Simulation summary

PBEsol run on Al₈Mn₄Ca (space group I4/mmm, #139) finished: heat of formation = -0.24 eV/atom